Simulation summary

crystal  space group  system  theory  remark  result
ZrNbC2  R3m, #160  -  PET-OMat-S (machine-learned potential)  -  K0 232 GPa
Ge3Si2  R-3m  +4.5% biaxial strain in the (0001) plane  GFN1-xTB (tight binding)  -  atomic volume 24.9 A^3/atom
Sr3Sc2O5Te  P4/mmm, #123  -  HSE06  -  strong-absorption onset (α = 10 μm⁻¹) 4.388 eV; R at 589 nm 13.39 %; n(589 nm) 2.154; optical constant k at λ = 589 nm 0.000; n(193 nm) 2.043; optical constant k at λ = 193 nm 1.042
TaTiW  Imma  on the lattice of ZrTiW  r²SCAN  -  electronic DOS in a window of about ±0.2 eV centered on the Fermi energy 0.951 states/eV per atom; isotropically averaged Drude plasma energy 3.308 eV; ρ × λ (directional average) 13.51 10⁻¹⁶ Ω m²
PtTe2 (platinum ditelluride)  Pa-3, #205  -  r²SCAN  -  speed of sound (longitudinal, polycrystalline) 3.686 km s⁻¹; polycrystalline shear wave velocity 1.686 km s⁻¹; elastic Debye temperature θD 194.7 K
Nb3AsP2  Fdd2, #43  -  PBEsol+DMFT  -  maximum PM-phase persistent d-shell moment 0.000 Bohr magnetons; largest equal-time local magnetic moment of any d shell 1.722 Bohr magnetons
Na2ScInI4Br2  P-1  -  LC-ωPBE  -  calculated direct band gap 7.483 eV
Hf2AlO  P63/mmc, #194  at the lattice parameters of Ti2AlO  r²SCAN  -  ρ(300 K) 30.5 μΩ cm
TiIrHgAl  F-43m, #216  -  rev-vdW-DF2  doubtful: it includes the strain energy of another functional's geometry  formation enthalpy -0.29 eV/atom
HgSnBi2  I-42d, #122  -  PET-OMAD-S (machine-learned potential)  -  frequency of the highest optical mode at Γ in the computed cell 140.8 cm⁻¹
MgCdZnTe2Se  C2, #5  -  PBEsol+D3(BJ)  -  electron effective mass m* 0.11 m_e
CsKYInCl6  R3, #146  -  PBEsol  -  K0 16 GPa
NaCuC2  P4/mmm  +2% biaxial strain in the (110) plane  HSE06  -  calculated direct band gap 2.317 eV
FeB (iron monoboride)  P-6m2, #187  biaxially strained by +1.5% in the (11-20) plane  WC  -  electronic DOS in a window of about ±0.2 eV centered on the Fermi energy 0.458 states/eV per atom; Fermi velocity averaged over the Fermi surface 3.511 10⁵ m/s
Ta2Pb  I4/mmm, #139  -  SOGGA  -  elastic Debye temperature θD 279.1 K
SrMgIn2Zn2  P-3m1, #164  -  AM05  -  electronic DOS in a window of about ±0.2 eV centered on the Fermi energy 0.399 states/eV per atom